1. 3C-SiC (F-43m), (110) surface, 13.9 Å film, hydrogen-capped: DFT-PBEsol ionisation energy 5.04 eV
2. zinc-blende indium monophosphide, (110) surface, film thickness 10.5 Å: DFT-PBE surface energy 0.59 J/m²; vs expt.: surface energy 0.86 J/m² ((110) face, fracture surface energy)